DFT results

formula; system; method; remark; result
*SiH2Br → *SiH2 + *Br on Mo3Si(110) (Si-terminated); -; RPBE//rev-vdW-DF2; -; energy barrier for the surface reaction from the adsorbed initial state 0.08 eV
amorphous InGaZnO4 with a low mass density of 4.75 g cm⁻³; "O atom (bonded to 2 Ga and 1 Zn; 2.58 Å from the defect) at an O vacancy (charge +2; the missing O was bonded to 2 In and 1 Ga; nearest metals In at 2.2 Å, Ga at 2.3 Å, Zn at 2.8 Å and In at 3.3 Å)"; HSE06 on r2SCAN geometries; "such values missed their lab check; a learned potential made the glass; includes a lasting rearrangement of the glass"; nuclear quadrupole coupling constant C_Q of ¹⁷O 5.56 MHz
reaction in which HO2⁻ in water oxidizes the silicon–silicon bond of the Si model cluster SiH2F-SiH3; 3 additional explicit water molecules, 1 M etchant, stepwise oxidation; r2SCAN-D4/SMD//B3LYP-D4; this method missed its lab check; "free energy of the pre-reaction complex with respect to the isolated reactants at 25 °C 16.6 kJ/mol; G(first intermediate, adduct) − G(separated reactants) at 25 °C 8.7 kJ/mol; Gibbs energy of the second transition state relative to the separated reactants (Si-O forms and Si-O breaks, 25 °C) 17.1 kJ/mol; second-intermediate free energy referenced to the free reactants (adduct, 25 °C) -33.1 kJ/mol; Gibbs energy of the third transition state relative to the separated reactants (Si-O forms, Si-Si breaks and O-O breaks, 25 °C) -35.5 kJ/mol; ΔG(separated reactants → product complex) at 25 °C -546.7 kJ/mol"
wurtzite gallium(III) nitride; P_N–V_N, ground-state structure at each charge state q; HSE06; not checked against measurements; "change in charged-state formation energy at EF = VBM, q = -1, hydrostatic ΔV/V = -1.5% 236 meV; change in charged-state formation energy at EF = VBM, q = -1, hydrostatic ΔV/V = +1.5% -241 meV; E_form(ε_biax = -2%) − E_form(ε_biax = 0), (001) plane, q = -1, EF = EV 242 meV; E_form(ε_biax = +2%) − E_form(ε_biax = 0), (001) plane, q = -1, EF = EV -503 meV; ΔE_form (-1% strain, uniaxial stress ∥ [100], q = -1, EF at VBM, most stable orientation) -90 meV; ΔE_form (+1% strain, uniaxial stress ∥ [100], q = -1, EF at VBM, most stable orientation) -143 meV"
gas-phase ion-pair formation e⁻ + HfCp(OMe)2 → HfCp(OMe)⁺ + OCH3⁻ + e⁻; -; ωB97M-V//ωB97X-D3(BJ); not checked against measurements; reaction threshold energy from thermochemistry at 0 K 9.41 eV
Si3N4-covered Si(001); "N atom (bonded to 3 Si at 1.76 to 1.79 Å; 4.3 Å into the amorphous Si3N4 from the interface) in a stack"; HSE06; one small model of the interface; q_IAO(N) in the ground state -1.09 e
gaseous tBuCl; name: tert-butyl chloride; ωB97M-V//ωB97X-D3(BJ); -; "C 2p weight in the excess-electron MO of the fragmented anion 72 %; H 1s weight in the excess-electron MO of the fragmented anion 22 %; RMS orbital radius r_rms of the additional electron in the fragmented negative ion 1.7 Å"
Si52N56H16 model of Si-rich a-SiN:H with 13% hydrogen content; reaction Si-Si + HF → Si-F + H-Si of one molecule with one Si-Si bond, at one 2.6 Å bond picked for a low transition state, with the attacked Si bonded to 2 N and 2 Si, and the leaving Si to 1 N and 3 Si at angles of 109°, 112° and 126° to the bond, at the transition state; r2SCAN+rVV10; the glass is a bond-switching model; "attacked-Si Bader charge 1.95 e; net atomic charge of the leaving Si from Bader analysis 0.92 e; net Bader charge on the reacting molecule's F -0.78 e; q_Bader(transferred H) 0.34 e"
OSiO on Ru(0001); -; RPBE//rev-vdW-DF2; the same calculation in rev-vdW-DF2 missed its lab check; formation energy relative to H2O(g), SiH4(g) and H2(g) -0.92 eV
cubic strontium titanium oxide; Na_Sr center; r2SCAN; -; "Q_Bader(Na), q = +1 0.89 e; Q_Bader(Na), q = -1 0.90 e"
amorphous HfO2 film surface with an areal OH density of 6.7/nm²; pyridine adsorbed, supercell area of 1.19 nm²; transition-state theory on optB88-vdW//r2SCAN+rVV10; "not checked against measurements; one patch of a glass that a learned potential made"; "Arrhenius desorption activation energy of the intact molecule at 250 °C 1.28 eV; base-10 logarithm of the rate constant for desorption of the intact molecule in s⁻¹ at 150 °C 1.8; base-10 logarithm of the rate constant for desorption of the intact molecule in s⁻¹ at 250 °C 4.7; base-10 logarithm of the rate constant for desorption of the intact molecule in s⁻¹ at 350 °C 6.7; base-10 logarithm of the rate constant for desorption of the intact molecule in s⁻¹ at 450 °C 8.1"
one Li atom on free-standing pristine monolayer 1H-MoS2, at 2% biaxial tension; -; HSE06+rVV10 on r2SCAN+rVV10 geometries; the same calculation in r2SCAN+rVV10 missed its lab check; binding strength at the deepest site, measured from the isolated atom (positive if bound) 2.29 eV
V_As centre in the near-interface region of Al2O3 on cation-terminated In0.5Ga0.5As(001); in In0.5Ga0.5As, 1.9 Å from Al2O3/In0.5Ga0.5As interface 2, lower cation-terminated In0.5Ga0.5As(001) face, site coordinated by 2 Ga and 2 In; HISS; "one site in one model; the defect moves or rebonds away from this site; includes a wider rearrangement of the stack; the same calculation in HSE06 missed its lab check"; effective Hubbard correlation energy U of the defect at charge -2 -0.67 eV
SiBr2I2 adsorbate on the Si termination of HfSi(210) (axis convention b < c < a); -; r2SCAN+rVV10//rev-vdW-DF2; "the same calculation in rev-vdW-DF2 missed its lab check on binding energies; an adsorbate has partly split; some starts fell apart, so it may be short-lived"; "adsorption Gibbs free energy ΔG_ads(T, p) at T = 200 °C and p = 10 Pa, harmonic approximation -1.73 eV; adsorption Gibbs free energy ΔG_ads(T, p) at T = 300 °C and p = 10 Pa, harmonic approximation -1.47 eV; adsorption Gibbs free energy ΔG_ads(T, p) at T = 400 °C and p = 10 Pa, harmonic approximation -1.22 eV"
2H-aluminium nitride; Ge_Al–H_i, ground-state structure at each charge state q; DD-r2SCAN; "the pair may not be bound; not checked against measurements"; "(0/-2) thermodynamic transition level above the valence band edge 5.75 eV; pressure coefficient of the (0/-2) transition level relative to the valence band maximum 31 meV/GPa; ∂(E_CBM − ε(0/-2))/∂P 13 meV/GPa"
a-GaZnO (Ga:Zn = 1:5); "Zn atom (neighbours O at 1.90, 1.98, 1.99 and 2.09 Å; nearest metal Zn at 2.66 Å; 2.4 Å from the defect) at interstitial H (charge 0; as H on metal; nearest metals Zn at 1.7 Å, Zn at 1.8 Å, Zn at 2.4 Å, Zn at 2.7 Å and Zn at 3.4 Å)"; LAK on r2SCAN geometries; "a learned potential made the glass; the structure isn't a minimum in HSE06; this form is never the stable one in HSE06"; "s-like net spin within the atom's PAW radius -0.004 electrons; on-site p spin magnetisation within the PAW radius -0.005 electrons; d component of the site-projected spin magnetisation (PAW sphere) 0.000 electrons"